First-principles data

Nd2Zn3Tl3 (space group Pmmm, no. 47), +1.6% biaxial strain in the (010) plane by PBE -> maximum first-shell bond length around zinc 3.460 angstrom, out-of-plane strain ε_⊥ for the (010) orientation -2.124 %
Zn3SO2 (space group Cmc2_1, no. 36), +0.5% biaxial strain in the (001) plane by PBE -> maximum first-shell bond length around zinc 2.028 angstrom, out-of-plane strain ε_⊥ for the (001) orientation -0.409 %